TiCo2Sn (P4/mmm, tetragonal), ε_biax = +1% in the (001) plane, all other strains zero / DFT (LDA) / magnetic moment per atom 0.34 μ_B/atom; vs experiment: unstrained TiCo2Sn (Fm-3m): saturation moment per atom 0.482 μB (at 4.2 or 5 K)